Simulation summary

PET-OMat-S (machine-learned potential) predicts that the (001) surface of Ti2Ag (space group I4/mmm) (17.8 Å film) has a surface energy of 2.51 J/m².
DFT (LDA) gives 3C-carborundum (1 1 0) (space group F-43m) (film thickness: 9.3 Å, termination: H) an electron affinity of 3.28 eV.
DFT (r2SCAN) gives a neutral Rb vacancy in CsRbPdCl6 (space group F-43m) (periodic cell with 36 atoms) a largest spin moment on one atom of 0.040 μB.
DFT (LDA) gives a (100) film of RuNi (about 8 Å thick ({111} on the underlying cubic axes), with Cu for the outermost Ni) a work function of 5.10 eV.
DFT (PBEsol) predicts that SrPtIn2 (space group Cmcm) has a density of states within about 0.2 eV of the Fermi level of 0.432 states/eV per atom.
DFT (PBE) predicts that Ru2CoCuAl8 (space group P4/mmm) has a density of states within about 0.4 eV of the Fermi level of 0.403 states/eV per atom.
RPBE gives the (010) surface of SiGe (space group Imm2) (12.9 Å film, hydrogen-capped) a calculated smallest direct gap of 0.704 eV.
DFT (r2SCAN) predicts that L12 PdPt3 has a calculated band gap of 0.00 eV.
DFT (PBE) gives a free-standing 2D crystal of V2Cl2FBr3 a largest spin moment on one atom of 1.554 μB.
DFT (PBEsol) predicts that W substituting for Nb in TiNbSi4 (space group F222) (1 in 6) has a substitution energy of 0.80 eV.
DFT (PBE) predicts that I substituting for Se (site 4 of 4) in HfZrSe4 (space group P-3m1) (1 in 24) (remark: doubtful: it includes the strain energy of another functional's geometry) has a substitution energy of 0.35 eV.
DFT (PBEsol) gives the (110) surface of VCoSi (space group F-43m) (3.8 Å film) (remark: doubtful: it includes the strain energy of another functional's geometry) a surface energy of 2.80 J/m².
DFT (PBEsol) predicts that Cs4SnS4 (space group P-43m) has a lattice constant a of 6.925 Å, a density of 3.893 g/cm³, a mean distance to the nearest neighbour of 2.888 Å and a mean distance from S to its nearest neighbour of 2.414 Å.
revPBE predicts that BaCaF4 (11-20) (space group R-3m) (t_film = 10.3 Å) has an ionization potential of 5.82 eV.
DFT (PBEsol) gives a (100) film of Mg2Ge3O8 (about 10 Å thick (on the ordered crystal's own axes), with Zn for the outermost Mg) an electron affinity of 3.74 eV.
DFT (PBE) predicts that CsCl-type iron monoaluminide (1 1 0) (t_film = 4.1 Å) has a mean distance to the nearest neighbour of 2.571 Å and a distance between the film's outermost nuclei of 2.793 Å.